Simulation summary

the Rh<sub>2</sub>Sn/GaN(0001) contact was studied in r2SCAN meta-GGA, where its interfacial energy equals 1.30 J m⁻². Mg on AlP(001) was studied in r2SCAN meta-GGA, where its interfacial energy equals 0.17 J m⁻². the Zr<sub>2</sub>Pd/AlGaN<sub>2</sub>(000-1) contact was studied in r2SCAN meta-GGA, where its interfacial energy equals -0.51 J m⁻². the Y<sub>3</sub>Si<sub>5</sub>/Si(110) contact, with Ga segregation was studied in r2SCAN meta-GGA, where its interfacial energy equals 0.85 J m⁻².